{"formula": "ordered InAs0.25P0.25Sb0.5", "sg": "Cm", "case": "[010]–[100] shear strain: +1.2%", "xc": "r²SCAN", "average nearest-neighbor distance ⟨dNN⟩ [Å]": 2.652, "shortest bond length from P to its first coordination sphere [Å]": 2.572, "longest center-to-vertex distance in the P coordination polyhedron [Å]": 2.628}
{"formula": "GaAl4P2N3", "sg": "C2", "xc": "PBEsol+D3(BJ)", "⟨ε∞⟩": 7.499, "orientationally averaged refractive index in the long-wavelength limit": 2.739}
{"formula": "ZrVCoSi2", "sg": "I-4m2", "xc": "r2SCAN+rVV10", "volume [Å^3/atom]": 14.6}
{"formula": "TaRhPt", "sg": "P63/mmc", "case": "on the lattice of TaRhCo", "xc": "WC", "electronic density of states near the Fermi level (within about 0.2 eV) [states/eV per atom]": 0.491}